Simulation summary

| formula | space group | method | result |
|---|---|---|---|
| SrFe2O5 | C2/m | r2SCAN+U | largest atomic moment 3.76 μB; magnetisation 0.12 T; size of the spin polarisation at Fermi level 83 %; lead of parallel spins over the best other order -155 meV per magnetic atom |
| SrI2 | P42/mnm | hybrid DFT (HSE06) | calculated least direct gap 4.82 eV |